Formula, Space group, Case, observed, Functional, Calculated energy band gap [eV]
orthorhombic Sr3CaS3O, Amm2, -, -, HSE06, 3.69
trigonal RbK3Na2Sb2, P3m1, -, -, LDA, 0.47
m-HfO2, -, +2% uniaxial deformation along [001], "unstrained HfO2 (monoclinic, P21/c): band gap = 5.8 eV", GW (G0W0@HSE06), 6.22
8H-SiC, -, "biaxial ε_∥ = +0.5%, (0001) plane", "unstrained SiC (8H, P63mc): band gap = 2.86 eV (indirect, exciton gap)", HSE06, 2.67